compound & symmetry & case & functional & result \\
\hline
HfNbCN & R3m & at the lattice parameters of TiNbCN & DFT-PBE & in-plane ρ$_0$ × λ (⊥ c) 7.467 10⁻¹⁶ Ω m²; c-axis resistivity–mean free path product 12.59 10⁻¹⁶ Ω m² \\
GaAl$_2$PAs$_2$ & P3m1 & ε$_{biax}$ = -3.6% in the (0001) plane, all other strains zero & DFT-PBEsol & mean nearest-neighbor separation 2.353 angstrom; d$_{min}$(P–first shell) 2.325 angstrom; d$_{max}$ from P to its first coordination shell 2.337 angstrom \\